rutile GeO2 (space group P42/mnm), Ru on Ge's site, in its lowest form at each charge
functional: r²SCAN
remark: not checked against measurements
ΔV_rel (q = -1, E_F = E_V): 6.3 Å³
ΔV_rel (q = -1, E_F = E_C): -2.0 Å³

niobium disilicide (NbSi2) (space group P6_222), silicon self-interstitial (Si_i), interstitial void site, not a split interstitial, lowest-energy configuration found
functional: r²SCAN
defect relaxation volume (162-site supercell): 17.5 Å³

rock-salt titanium(IV) carbide, substitutional zinc on the titanium site (ZnTi)
functional: PBEsol
remark: not checked against measurements
trace of the relaxation volume tensor: 1.7 Å³
slope of the defect formation energy versus biaxial strain in the (001) plane (tensile positive): -44 meV/%
strain coefficient of the formation energy for uniaxial stress along [100], tension positive: -18 meV/%

hafnium zirconate (HfZrO4) (space group Pc), aluminum–carbon defect pair (AlHf–CO), ordered alloy, lowest-energy configuration for each charge state
functional: DD-r2SCAN
remark: not checked against measurements
ΔV_rel (q = +3, E_F = E_V): 4.2 Å³
ΔV_rel (q = +3, E_F = E_C): 10.7 Å³
rate of change of the formation energy with equibiaxial tensile strain in (001), charge +3, Fermi level at the top of the valence band: -121 meV/%
dE^f/dε under [100] uniaxial tension, charge state +3, E_F = E_V: -79 meV/%

gallium monoarsenide (GaAs), tin in an interstitial position (Sn_i), in the lowest-energy configuration along its migration path
functional: PBEsol
remark: a rival form or path lies close; the same calculation in r2SCAN missed its lab check
ΔV_rel (q = +2, E_F = E_V): 33.8 Å³
ΔV_rel (q = +2, E_F = E_C): 68.1 Å³

aluminium nitride (AlN), substitutional potassium on the aluminum site (KAl), lowest-energy structure taken separately for each charge
functional: r²SCAN
remark: the spin is unsure; not checked against measurements
relaxation volume in charge state 0: 15.6 Å³
slope of the defect formation energy versus biaxial strain in the (001) plane (tensile positive) for charge state 0: -319 meV/%
minimum ∂E_form/∂ε over orientations, uniaxial tension along [100] with lateral relaxation, charge state 0: -122 meV/%
dE_f/dε for uniaxial stress ∥ [100] (ε > 0 in tension, q = 0, max. over orientations): -109 meV/%

TiSi2 (space group Cmcm), off-center O on Si's site, the 4c Si site whose nearest neighbor is Si at 2.51 Å
functional: r²SCAN
defect relaxation volume (216-site supercell): 3.3 Å³
minimum interatomic distance between the defect atom and Si: 1.67 Å
O defect-atom offset from the site center, Δr: 1.47 Å
Bader net charge of the oxygen atom forming the defect: -1.55 e

dititanium nitride (Ti2N) (space group P4_2/mnm), V_Ti–O complex, O coordinated by 5 Ti and 2 N
functional: r²SCAN
remark: rough, from a coarse k-mesh
trace of the relaxation volume tensor: -2.3 Å³